DFT results

Task: estimate the RPBE result for a neutral interstitial O atom (O_i) in Ge6Si5Sn (P3m1) (calculated in a cell of 36 atoms).
Answer: theoretical gap between filled and empty levels 0.000 eV

Task: estimate the vdW-DF result for a neutral vacancy on the Ru sublattice (V_Ru) in GeRu (Pm-3m) (calculated in a cell of 32 atoms).
Answer: theoretical gap between filled and empty levels 0.000 eV

Q: What does r²SCANh give for a neutral vacancy on the Ti sublattice (V_Ti) in MoSeTe3Ti (P3m1) (calculated in a cell of 24 atoms) (remark: doubtful: the moment doesn't fit the electron count, so bands are partly filled on this k-mesh)?
A: The theoretical gap between filled and empty levels is 0.000 eV, the net spin moment of the cell is 1.5 μB and the largest spin moment on one atom is 0.169 μB.

Task: estimate the PBE+D3(BJ) result for a neutral Te-on-Mn antisite in MnBi2Te4 (R-3m) (28-atom cell) (remark: doubtful: the moment doesn't fit the electron count, so bands are partly filled on this k-mesh).
Answer: theoretical gap between filled and empty levels 0.000 eV

Task: estimate the vdW-DF-cx result for P on the Se site (P_Se) (next to 3 Hf) in HfS2Se2Zr (P3m1) (1 out of 8).
Answer: theoretical gap between filled and empty levels 0.000 eV

Task: estimate the PBEsol result for Ca3OSi (Imma).
Answer: theoretical gap between filled and empty levels 0.108 eV

Task: estimate the revPBE result for neutral interstitial Si (Si_i) in GeSi15 (P3m1) (calculated in a cell of 48 atoms).
Answer: theoretical gap between filled and empty levels 0.000 eV

Task: estimate the PW91 result for Au on the Cd site (Au_Cd) in CdPbSeTe (R3m) (25% Au doping, -0.5% biaxial strain in the (0001) plane).
Answer: theoretical gap between filled and empty levels 0.000 eV

Task: estimate the PBE result for Ti on the Hf site (Ti_Hf) (site 1 of 3) in Hf3SSe5 (P3m1) (1 out of 12).
Answer: theoretical gap between filled and empty levels 0.163 eV

Task: estimate the PBE+D3(BJ) result for I on the Te site (I_Te) (next to 3 Bi) in BiSbSeTe2 (R3m) (12.5% I doping, +1.5% biaxial strain in the (0001) plane).
Answer: theoretical gap between filled and empty levels 0.000 eV

Task: estimate the WC result for LaN3Y2 (P-3m1).
Answer: theoretical gap between filled and empty levels 0.080 eV

Task: estimate the PBE0 result for a neutral N vacancy (next to 1 Al and 3 Ga) in GaAl2N3 (P3m1) (24-atom cell).
Answer: theoretical gap between filled and empty levels 0.000 eV

Q: What does HSE06 give for a neutral S antisite on the W site (S_W) (next to 6 Se) in SSe3W2 (Pmn2_1) (calculated in a cell of 24 atoms) (remark: doubtful: the k-points may have missed a band edge, or a crossing of bands)?
A: The theoretical gap between filled and empty levels is 0.264 eV.

Task: estimate the r2SCAN result for a neutral vacancy on the Se sublattice (V_Se) (site 2 of 2) in Mo2SSe2Te (P3m1) (calculated in a cell of 24 atoms).
Answer: theoretical gap between filled and empty levels 0.000 eV

Q: What does PBE give for Te on the Sb site (Te_Sb) (site 1 of 2) in As2In3Sb (Pm) (1 out of 4)?
A: The theoretical gap between filled and empty levels is 0.000 eV.

Task: estimate the PBE result for rock-salt SnTe (Fm-3m).
Answer: theoretical gap between filled and empty levels 0.065 eV

Task: estimate the PBE0 result for Si substituting for Al in zinc-blende AlAs (F-43m) (1 in 16).
Answer: theoretical gap between filled and empty levels 0.000 eV

Task: estimate the vdW-DF-cx result for a neutral P antisite on the As site (P_As) (site 2 of 3) in As7In8P (R3) (calculated in a cell of 32 atoms).
Answer: theoretical gap between filled and empty levels 0.000 eV

Q: What does LDA give for a neutral Zn antisite on the Cu site (Zn_Cu) in copper zinc tin sulphide (Cu2ZnSnS4) (I-42m) (calculated in a cell of 32 atoms)?
A: The theoretical gap between filled and empty levels is 0.000 eV.

Task: estimate the HSE06 result for Cd2GeS8SiZn2 (C2/m).
Answer: theoretical gap between filled and empty levels 0.966 eV

Q: What does PBE+rVV10L give for Ga3InS2Te2 (P3m1)?
A: The theoretical gap between filled and empty levels is 0.093 eV.

Task: estimate the vdW-DF-C09 result for AsGa5P2Sb2 (R3m).
Answer: theoretical gap between filled and empty levels 0.000 eV

Q: What does PBE give for a neutral vacancy on the Si sublattice (V_Si) (next to 1 Ge and 3 Si) in GeSi7 (P-43m) (calculated in a cell of 32 atoms) (remark: doubtful: the moment doesn't fit the electron count, so bands are partly filled on this k-mesh)?
A: The theoretical gap between filled and empty levels is 0.000 eV.

Q: What does PBE give for As2Ga3Sb (Imm2)?
A: The theoretical gap between filled and empty levels is 0.034 eV.